Calculated properties

With r2SCAN+U, we obtain for F₁₆Mg₄NbV₃ (Immm, no. 71) a net magnetic moment of 0.0 μB/atom. Calculations on B2 PdBe (Pm-3m) with DFT-r2SCAN yield a net magnetic moment of 0.0 μB/atom. With DFT-r2SCAN, we obtain for Hf₂Pt₂Ru₅Zr₄ (I4/mmm, no. 139) a net magnetic moment of 0.0 μB/atom. Calculations on BaO₂Pt (Pnma, no. 62) with DFT-r2SCAN yield a net magnetic moment of 0.0 μB/atom. With DFT-r2SCAN, we obtain for Ag₂HfO₃ (P6₃/mcm, no. 193) a net magnetic moment of 0.0 μB/atom. Calculations on PTa₃ (I4̄2m, no. 121) with r2SCAN+rVV10 yield a net magnetic moment of 0.0 μB/atom. Calculations on Cd10P2O4S9F4 (I-4) with r2SCAN+rVV10 yield a net magnetic moment of 0.0 μB/atom. With DFT-HSE06, we obtain for SrB₅C₂N₂H₃ (P1, no. 1) a net magnetic moment of 0.0 μB/atom. With DFT-r2SCAN, we obtain for Zr15N16 (Pmma) a net magnetic moment of 0.0 μB/atom. With r2SCAN+U+rVV10, we obtain for I₄In₂Mn (I4̄2m, no. 121) a net magnetic moment of 0.0 μB/atom. With DFT-r2SCAN, we obtain for Sc₂Si₄Ti₃ (Pnma, no. 62) (remark: the magnetic order is undecided) a net magnetic moment of 0.1 μB/atom. Calculations on CsFO₅Ta₂ (P4₁2₁2, no. 92) with DFT-r2SCAN yield a net magnetic moment of 0.0 μB/atom. With r2SCAN+rVV10, we obtain for Al₂BaIr₂ (P4/nmm, no. 129) a net magnetic moment of 0.0 μB/atom. With DFT-r2SCAN, we obtain for Co2TaTe2 (P21/m) (remark: the magnetic order is undecided) a net magnetic moment of 0.1 μB/atom. With HSEsol, we obtain for Ag₅Al₅BeMgTe₁₂ (C2, no. 5) a net magnetic moment of 0.0 μB/atom. Calculations on Ga₂Li₃O₆Tl (P3̄1m, no. 162) with r2SCAN+rVV10 yield a net magnetic moment of 0.0 μB/atom. With DFT-r2SCAN, we obtain for Mn₂Pt₅W (Cmmm, no. 65) a net magnetic moment of 0.9 μB/atom. With DFT-r2SCAN, we obtain for TmMg2 (I4/mmm) (remark: 4f moments left out) a net magnetic moment of 0.1 μB/atom. With DFT-r2SCAN, we obtain for Al₂CS (C222, no. 21) a net magnetic moment of 0.0 μB/atom. Calculations on La₄Pt₂Te₈Th (I4̄, no. 82) with r2SCAN+rVV10 yield a net magnetic moment of 0.0 μB/atom. Calculations on LaO₆Sr₂Ta (Pc, no. 7) with DFT-r2SCAN yield a net magnetic moment of 0.0 μB/atom. With DFT-r2SCAN, we obtain for Zn4TiGe2SiN8 (P2) a net magnetic moment of 0.0 μB/atom. With DFT-r2SCAN, we obtain for As₂La₃Se (Immm, no. 71) a net magnetic moment of 0.0 μB/atom. With r2SCAN+U, we obtain for FeNi₁₃O₁₄ (P1̄, no. 2) a net magnetic moment of 0.0 μB/atom. With DFT-r2SCAN, we obtain for Al₂As₃GaSi₂ (Pmn2₁, no. 31) a net magnetic moment of 0.0 μB/atom. With DFT-r2SCAN, we obtain for Al₂₀Ga₃Nb₅Ti₂ (Cmmm, no. 65) a net magnetic moment of 0.0 μB/atom. Calculations on Ge₂Ir₂LiSn₂ (R3̄m, no. 166) with DFT-r2SCAN yield a net magnetic moment of 0.0 μB/atom. Calculations on Al₃Be₂Cu₂LiMg₂S₁₀ (P2₁, no. 4) with DFT-r2SCAN yield a net magnetic moment of 0.0 μB/atom. With r2SCAN+rVV10, we obtain for Bi₆Na₄Pt₆Ru (Im3̄m, no. 229) a net magnetic moment of 0.0 μB/atom. Calculations on Cu₃Mg (R3̄m, no. 166) with DFT-r2SCAN yield a net magnetic moment of 0.0 μB/atom. Calculations on K4B9C14N5 (R3) with DFT-r2SCAN yield a net magnetic moment of 0.0 μB/atom. Calculations on As₂HfZn (I4̄2d, no. 122) with r2SCAN+rVV10 yield a net magnetic moment of 0.0 μB/atom.